First-principles data

| Formula | Space group | Case | Theory | Remark | Result |
|---|---|---|---|---|---|
| SiC | F4̄3m, no. 216 | interstitial B at the core of the pure-edge Lomer dislocation with C core atoms, Burgers vector 1/2⟨110⟩, line along ⟨110⟩, glide plane (001), core structure: 5/7 ring, one defect per 12.3 Å of line | HSE06 on r2SCAN geometries | the same calculation in r2SCAN missed its lab check in Si; the crystal between the cell's cores is strongly sheared | Eb to the dislocation (Eb > 0 attractive), EF at midgap, q_core = +1, q_bulk = +3 3.01 eV; segregation energy to the dislocation for charge state +1, sign chosen so that positive means attraction 3.75 eV |
| Si | Fd-3m | interstitial Ar at the perfect 60° dislocation, Burgers vector 1/2⟨110⟩, line along ⟨110⟩, glide plane (111), core structure: glide set, with a 5/7 ring and its core atoms paired along the line, one defect per 15.4 Å of line | r²SCAN | this method missed its lab check; the clean dislocation would itself be charged | segregation energy to the dislocation for charge state 0, sign chosen so that positive means attraction 4.91 eV |
| Ge | Fd3̄m, no. 227 | Li_i at the Lomer dislocation, Burgers vector 1/2⟨110⟩, line along ⟨110⟩, glide plane (001), core structure: 5/7 ring, one defect per 16.1 Å of line | r²SCAN | this method missed its lab check in Si; the clean dislocation would itself be charged; the crystal between the cell's cores is strongly sheared | segregation energy to the dislocation for charge state +1, sign chosen so that positive means attraction 0.35 eV |
| GaN | P6₃mc, no. 186 | copper on the gallium sublattice at a threading screw dislocation with b = [0001], [0001] Burgers vector, [0001] line, energetically preferred core among those found, defect–defect distance along the line 10.4 Å | HSE06 on r2SCAN geometries | the same calculation in r2SCAN missed its lab check in Si | defect–dislocation binding energy at EF = EV + 1.36 eV, positive for attraction 3.84 eV; defect–dislocation binding energy at EF = EV + 3.07 eV, positive for attraction 2.18 eV |